With DFT-r2SCAN, we obtain for trigonal ThLa4 [P-3m1] a D_calc of 7.21 g/cm3 and a cohesive energy Ec of 4.32 eV per atom.